DFT results

According to GGA-PBEsol, Zn-doped tetragonal (P42/nmc) ZrO2 with Zn on 9.38% of cation sites and compensating vacancies on 4.69% of O sites (stress-free, one quasi-random Zr29Zn3O61 cell) (remark: the same calculation in r2SCAN+rVV10 missed its lab check; the tetragonal cell is distorted, and is tetragonal only on average) has a ΔE vs. Pca2_1 of -50.3 meV per formula unit.
According to r²SCAN, tetragonal (P42/nmc) HfO2 with La on 6.25% of the cation sites and compensating vacancies on 1.56% of the O sites (stress-free, one quasi-random Hf30La2O63 cell) (remark: the same calculation in r2SCAN+rVV10 missed its lab check; the tetragonal cell is distorted, and is tetragonal only on average) has a ΔE vs. Pca2_1 of 33.5 meV per formula unit.
According to LDA, antipolar orthorhombic Pbca ZrO2 with a samarium cation fraction of 6.25% and a compensating oxygen-vacancy concentration of 1.56% of O sites (stress-free, one quasi-random Zr30Sm2O63 cell) (remark: not checked against measurements) has a ΔE vs. Pca2_1 of -7.6 meV per formula unit.
According to GGA-PBEsol, antipolar orthorhombic Pbca HfO2 with a dysprosium cation fraction of 18.8% and a compensating oxygen-vacancy concentration of 4.69% of O sites (stress-free, one quasi-random Hf26Dy6O61 cell) (remark: not checked against measurements; the polar phase is strongly distorted; a more distorted form of the stress-free antipolar phase is lower) has a ΔE vs. Pca2_1 of 4.2 meV per formula unit.
According to r2SCAN+rVV10, Sr-doped tetragonal (P42/nmc) ZrO2 with Sr on 6.25% of cation sites and compensating vacancies on 3.12% of O sites (stress-free, one quasi-random Zr30Sr2O62 cell) (remark: this method missed its lab check) has a ΔE vs. Pca2_1 of -13.6 meV per formula unit.
At the r2SCAN+rVV10 level, Ga-doped monoclinic Hf0.5Zr0.5O2 (P21/c) with Ga on 12.5% of cation sites and charge-compensating vacancies on 3.12% of O sites (stress-free, one quasi-random Hf14Zr14Ga4O62 cell) (remark: not checked against measurements) shows a ΔE vs. Pca2_1 of -36.7 meV per formula unit.
According to HSE06 on r2SCAN+rVV10 geometries, the antipolar Pbca phase of ZrO2 with 6.25% of the cations replaced by Gd, another 6.25% by Sc and 3.12% of the O atoms removed for charge compensation (stress-free, one quasi-random Zr28Gd2Sc2O62 cell) (remark: not checked against measurements; a more distorted form of the stress-free polar phase is lower) has a ΔE vs. Pca2_1 of -1.3 meV per formula unit.
According to LDA, antipolar orthorhombic (Pbca) ZrO2 with La on 3.12% of the cation sites and Ta on 3.12% of the cation sites (stress-free, one quasi-random Zr30LaTaO64 cell) (remark: not checked against measurements) has a ΔE vs. Pca2_1 of -14.4 meV per formula unit.
According to r2SCAN+rVV10, In/Ta co-doped tetragonal Hf0.5Zr0.5O2 (P42/nmc) with 12.5% In and 12.5% Ta on the cation sites (stress-free, one quasi-random Hf12Zr12In4Ta4O64 cell) (remark: this method missed its lab check) has a ΔE vs. Pca2_1 of 43.0 meV per formula unit.
According to GGA-PBEsol, tetragonal (P42/nmc) Hf0.5Zr0.5O2 with Zn on 6.25% of the cation sites and compensating vacancies on 3.12% of the O sites (stress-free, one quasi-random Hf15Zr15Zn2O62 cell) (remark: the same calculation in r2SCAN+rVV10 missed its lab check) has a ΔE vs. Pca2_1 of 3.8 meV per formula unit.
According to LDA, antipolar orthorhombic Pbca Hf0.5Zr0.5O2 with an ytterbium cation fraction of 12.5% and a compensating oxygen-vacancy concentration of 3.12% of O sites (stress-free, one quasi-random Hf14Zr14Yb4O62 cell) (remark: not checked against measurements) has a ΔE vs. Pca2_1 of -0.3 meV per formula unit.
At the GGA-PBEsol level, (Sc, Ta):Hf0.5Zr0.5O2, antipolar orthorhombic Pbca, Sc/(all cations) = 6.25%, Ta/(all cations) = 6.25% (stress-free, one quasi-random Hf14Zr14Sc2Ta2O64 cell) (remark: not checked against measurements) shows a ΔE vs. Pca2_1 of -12.9 meV per formula unit.
According to r2SCAN+rVV10, monoclinic (P21/c) HfO2 with La on 3.12% of the cation sites and F on 1.56% of the anion sites (stress-free, one quasi-random Hf31LaO63F cell) (remark: not checked against measurements) has a ΔE vs. Pca2_1 of -35.6 meV per formula unit.
At the r²SCAN level, the antipolar Pbca phase of Hf0.5Zr0.5O2 with 6.25% of the cations replaced by La, another 3.12% by Ge and 1.56% of the O atoms removed for charge compensation (stress-free, one quasi-random Zr15Hf14La2GeO63 cell) (remark: not checked against measurements) shows a ΔE vs. Pca2_1 of -4.1 meV per formula unit.
According to GGA-PBEsol, (Gd,Ce):ZrO2, tetragonal P42/nmc, 6.25% Gd plus 3.12% Ce cation-site substitution with compensating vacancies on 1.56% of O sites (stress-free, one quasi-random Zr29Gd2CeO63 cell) (remark: the same calculation in r2SCAN+rVV10 missed its lab check) has a ΔE vs. Pca2_1 of -5.8 meV per formula unit.
At the r²SCAN level, Y/Ta co-doped tetragonal ZrO2 (P42/nmc) with 3.12% Y and 3.12% Ta on the cation sites (stress-free, one quasi-random Zr30YTaO64 cell) (remark: the same calculation in r2SCAN+rVV10 missed its lab check) shows a ΔE vs. Pca2_1 of 27.3 meV per formula unit.
At the HSE06 on r2SCAN+rVV10 geometries level, Sb-doped tetragonal (P42/nmc) ZrO2 with Sb on 18.8% of cation sites and compensating vacancies on 4.69% of O sites (stress-free, one quasi-random Zr26Sb6O61 cell) (remark: the same calculation in r2SCAN+rVV10 missed its lab check; the tetragonal cell is distorted, and is tetragonal only on average) shows a ΔE vs. Pca2_1 of -26.3 meV per formula unit.
At the r²SCAN level, the P21/c phase of Hf0.75Zr0.25O2 (stress-free, one quasi-random Hf24Zr8O64 cell) (remark: not checked against measurements) shows a ΔE vs. Pca2_1 of -58.7 meV per formula unit.
According to r²SCAN, antipolar orthorhombic (Pbca) Hf0.5Zr0.5O2 with Sc on 6.25% of the cation sites, compensating vacancies on 1.56% of the O sites and uncompensated vacancies on 1.56% of the O sites (stress-free, one quasi-random Hf15Zr15Sc2O62 cell) (remark: not checked against measurements) has a ΔE vs. Pca2_1 of -10.8 meV per formula unit.
According to r²SCAN, antipolar Pbca Hf0.5Zr0.5O2 co-doped with 3.12% Ga on the cation sublattice and 1.56% F on the anion sublattice (stress-free, one quasi-random Zr16Hf15GaO63F cell) (remark: not checked against measurements) has a ΔE vs. Pca2_1 of -7.6 meV per formula unit.
According to r2SCAN+rVV10, P21/c Hf0.5Zr0.5O2 with 12.5% of the cations replaced by La and 12.5% by Nb (stress-free, one quasi-random Hf12Zr12La4Nb4O64 cell) (remark: not checked against measurements) has a ΔE vs. Pca2_1 of 10.0 meV per formula unit.
According to r²SCAN, cerium-doped ZrO2, antipolar orthorhombic phase (Pbca), dopant concentration 25% of cation sites (stress-free, one quasi-random Zr24Ce8O64 cell) (remark: not checked against measurements; the polar phase is strongly distorted) has a ΔE vs. Pca2_1 of 6.1 meV per formula unit.
At the HSE06 on r2SCAN+rVV10 geometries level, Ge-doped m-ZrO2 (space group P21/c), 6.25 cat.% Ge, with uncompensated O vacancies at 1.56% of O sites (stress-free, one quasi-random Zr30Ge2O63 cell) (remark: not checked against measurements) shows a ΔE vs. Pca2_1 of -56.6 meV per formula unit.
At the r²SCAN level, tetragonal (P42/nmc) ZrO2 with In on 6.25% of the cation sites and Nb on 6.25% of the cation sites (stress-free, one quasi-random Zr28In2Nb2O64 cell) (remark: the same calculation in r2SCAN+rVV10 missed its lab check) shows a ΔE vs. Pca2_1 of 28.4 meV per formula unit.
At the r²SCAN level, Sm-doped tetragonal (P42/nmc) HfO2 with Sm on 18.8% of cation sites and compensating vacancies on 4.69% of O sites (stress-free, one quasi-random Hf26Sm6O61 cell) (remark: the same calculation in r2SCAN+rVV10 missed its lab check; the polar phase is strongly distorted; the tetragonal cell is distorted, and is tetragonal only on average; nearer to cubic than to tetragonal) shows a ΔE vs. Pca2_1 of -66.0 meV per formula unit.
At the GGA-PBEsol level, monoclinic (P21/c) HfO2 with Al on 12.5% of the cation sites and compensating vacancies on 3.12% of the O sites, with the dopants clustered on neighbouring sites (stress-free, Hf28Al4O62 cell) (remark: not checked against measurements) shows a ΔE vs. Pca2_1 of -48.5 meV per formula unit.
According to HSE06 on r2SCAN+rVV10 geometries, (La,Sc):Hf0.5Zr0.5O2, tetragonal P42/nmc, 3.12% La plus 3.12% Sc cation-site substitution with compensating vacancies on 1.56% of O sites (stress-free, one quasi-random Hf15Zr15LaScO63 cell) (remark: the same calculation in r2SCAN+rVV10 missed its lab check; the tetragonal cell is distorted, and is tetragonal only on average) has a ΔE vs. Pca2_1 of 21.4 meV per formula unit.
According to HSE06 on r2SCAN+rVV10 geometries, Mn-doped tetragonal (P42/nmc) Hf0.5Zr0.5O2 with Mn on 3.12% of cation sites and compensating vacancies on 1.56% of O sites (stress-free, one quasi-random Zr16Hf15MnO63 cell) (remark: the same calculation in r2SCAN+rVV10 missed its lab check) has a ΔE vs. Pca2_1 of 40.1 meV per formula unit.
At the LDA level, antipolar orthorhombic Pbca Hf0.5Zr0.5O2 with a chromium cation fraction of 6.25% and a compensating oxygen-vacancy concentration of 1.56% of O sites (stress-free, one quasi-random Hf15Zr15Cr2O63 cell) (remark: not checked against measurements) shows a ΔE vs. Pca2_1 of -8.4 meV per formula unit.
According to r2SCAN+rVV10, indium and niobium co-doped o-HfO2 (Pbcn), dopant contents 3.12% In and 3.12% Nb of cation sites (stress-free, one quasi-random Hf30InNbO64 cell) (remark: not checked against measurements) has a ΔE vs. Pca2_1 of 57.1 meV per formula unit.
At the r²SCAN level, tetragonal (P42/nmc) HfO2 with Si on 3.12% of the cation sites (stress-free, one quasi-random Hf31SiO64 cell) (remark: the same calculation in r2SCAN+rVV10 missed its lab check; the tetragonal cell has distorted in this method) shows a ΔE vs. Pca2_1 of 21.2 meV per formula unit.
According to LDA, monoclinic (P21/c) HfO2 with Ta on 6.25% of cation sites and N on 3.12% of anion sites (stress-free, one quasi-random Hf30Ta2O62N2 cell) (remark: not checked against measurements) has a ΔE vs. Pca2_1 of -58.9 meV per formula unit.